DFT results

4H-SiC, As substituting for Si next to an interstitial O atom (As(Si)–Oᵢ), in its lowest form at each charge / HSE06 (remark: not checked against measurements) / relaxation volume (charge state +1, electron reservoir at the VBM): 11.8 Å^3 / trace of the relaxation volume tensor for q = +1, EF at the CBM: 12.2 Å^3 / sensitivity of the defect formation energy to biaxial tensile strain in the (001) plane, charge state +1, electron chemical potential at the VBM: -129 meV/% / strain sensitivity of the defect formation energy under [100] uniaxial tensile stress, signed minimum over orientations (q = +1, Fermi level at VBM): -67 meV/% / max. dE_f/dε over orientations (uniaxial stress ∥ [100], tensile ε > 0, q = +1, EF = E_VBM): -19 meV/%
B2 NiAl (space group Pm-3m), Li on Al's site / RPBE (remark: not checked against measurements) / Ω_rel: -1.2 Å^3 / slope of the defect formation energy versus biaxial strain in the (001) plane (tensile positive): 8 meV/% / slope of defect formation energy vs. axial tensile strain, uniaxial stress in the [100] direction: 2 meV/%
Al₂Cu (space group I4/mcm), interstitial B (Bᵢ) diffusion, at the highest saddle for diffusion along [001], B next to 4 Al and 2 Cu / r2SCAN (remark: rough, from a coarse k-mesh) / Ω_rel: 8.5 Å^3
hcp Ru (space group P6₃/mmc), Mn at a substitutional site (Mn(Ru)) / r2SCAN (remark: the same calculation in PBEsol missed its lab check) / Ω_rel: -0.3 Å^3 / slope of the defect formation energy versus biaxial strain in the (001) plane (tensile positive): 26 meV/% / slope of defect formation energy vs. axial tensile strain, uniaxial stress in the [100] direction: 10 meV/%
NiSi₂ (space group Fm3̄m), interstitial Co atom (Coᵢ) / r2SCAN (remark: the real crystal may never be dilute in its defects) / relaxation volume in a 192-site supercell: 4.5 Å^3 / distance from the point-defect atom to the closest silicon atom: 2.40 angstrom / Bader charge of the Co defect atom: -0.16 e
Mo (space group Im3̄m), Re at a substitutional site next to the vacancy (Re(Mo)–V(Mo)), in the lowest form on its migration path / PBEsol (remark: a rival form or path lies close; this method missed its lab check) / Ω_rel: -6.6 Å^3
orthorhombic NiSi (space group Pnma), Pt substituting for Ni (Pt(Ni)) / r2SCAN (remark: not checked against measurements) / Ω_rel: 7.1 Å^3 / slope of the defect formation energy versus biaxial strain in the (001) plane (tensile positive): -90 meV/% / slope of defect formation energy vs. axial tensile strain, uniaxial stress in the [100] direction: -30 meV/%
AlIr (space group Pm3̄m), interstitial Cl atom (Clᵢ) / r2SCAN / relaxation volume in a 216-site supercell: 27.7 Å^3 / distance from the point-defect atom to the closest aluminum atom: 2.09 angstrom / Bader charge of the Cl defect atom: -1.02 e
beta-Ga₂O₃, F substituting for O next to an O monovacancy (F(O)–V(O)), in its lowest form at each charge / r2SCAN (remark: the pair may not be bound; not checked against measurements) / relaxation volume (charge state +3, electron reservoir at the VBM): 4.1 Å^3 / trace of the relaxation volume tensor for q = +3, EF at the CBM: 25.7 Å^3 / sensitivity of the defect formation energy to biaxial tensile strain in the (001) plane, charge state +3, electron chemical potential at the VBM: 14 meV/% / formation energy change per unit tensile strain under [100] uniaxial stress, q = +3, EF at the valence band maximum: 54 meV/%
AlCu (space group C2/m), Co substituting for Al (Co(Al)), the 4i Al site whose nearest neighbor is Cu at 2.50 Å, cell with β = 125° / r2SCAN / relaxation volume in a 240-site supercell: -2.0 Å^3 / distance from the point-defect atom to the closest copper atom: 2.51 angstrom / off-centre displacement of the Co defect atom from its site: 0.06 angstrom / Bader charge of the Co defect atom: 0.09 e / local magnetic moment of the Co defect atom, positive when parallel to the cell's total moment: 1.88 μ_B
periclase (MgO), Cu substituting for Mg (Cu(Mg)), in its lowest form at each charge / r2SCAN (remark: not checked against measurements) / relaxation volume (charge state +1, electron reservoir at the VBM): -0.9 Å^3 / trace of the relaxation volume tensor for q = +1, EF at the CBM: 8.9 Å^3
hexagonal La₂O₃, Zr substituting for La (Zr(La)), in its lowest form at each charge / HSE06 (remark: not checked against measurements) / relaxation volume (charge state +1, electron reservoir at the VBM): -8.6 Å^3 / trace of the relaxation volume tensor for q = +1, EF at the CBM: -7.8 Å^3 / sensitivity of the defect formation energy to biaxial tensile strain in the (001) plane, charge state +1, electron chemical potential at the VBM: 110 meV/% / strain sensitivity of the defect formation energy under [100] uniaxial tensile stress, signed minimum over orientations (q = +1, Fermi level at VBM): -2 meV/% / max. dE_f/dε over orientations (uniaxial stress ∥ [100], tensile ε > 0, q = +1, EF = E_VBM): 61 meV/%
theta-Al₂O₃, O monovacancy next to an O monovacancy (V(O)–V(O)), in its lowest form at each charge / HSE06 (remark: not checked against measurements) / defect relaxation volume for q = 0: -3.9 Å^3 / strain derivative of the formation energy in charge state 0 under tensile biaxial strain in the (001) plane: 118 meV/% / strain coefficient of the formation energy for uniaxial stress along [100], tension positive, charge state q = 0: -29 meV/%
HfSiO₄ (space group I4₁/amd), Sn substituting for Hf (Sn(Hf)), in its lowest form at each charge / DD-r2SCAN (remark: not checked against measurements) / relaxation volume (charge state -2, electron reservoir at the VBM): 18.3 Å^3 / trace of the relaxation volume tensor for q = -2, EF at the CBM: 10.5 Å^3 / sensitivity of the defect formation energy to biaxial tensile strain in the (001) plane, charge state -2, electron chemical potential at the VBM: -367 meV/% / formation energy change per unit tensile strain under [100] uniaxial stress, q = -2, EF at the valence band maximum: -174 meV/%
alpha-quartz SiO₂ (space group P3₂21), As substituting for Si (As(Si)), in its lowest form at each charge / DD-r2SCAN (remark: not checked against measurements) / relaxation volume (charge state +1, electron reservoir at the VBM): -8.4 Å^3 / trace of the relaxation volume tensor for q = +1, EF at the CBM: 12.2 Å^3 / sensitivity of the defect formation energy to biaxial tensile strain in the (001) plane, charge state +1, electron chemical potential at the VBM: 44 meV/% / strain sensitivity of the defect formation energy under [100] uniaxial tensile stress, signed minimum over orientations (q = +1, Fermi level at VBM): 13 meV/% / max. dE_f/dε over orientations (uniaxial stress ∥ [100], tensile ε > 0, q = +1, EF = E_VBM): 22 meV/%
rock-salt ZrN (space group Fm-3m), vacancy of N / r2SCAN (remark: not checked against measurements) / Ω_rel: 0.3 Å^3 / slope of the defect formation energy versus biaxial strain in the (001) plane (tensile positive): -7 meV/% / slope of defect formation energy vs. axial tensile strain, uniaxial stress in the [100] direction: -3 meV/%